| formula | symmetry | functional | MCA constant [MJ/m³] | magnetocrystalline anisotropy energy [meV per magnetic atom] |
|---|---|---|---|---|
| La2FeCo3Si4 | P-4m2 | r2SCAN with spin–orbit coupling | 0.12 | 0.031 |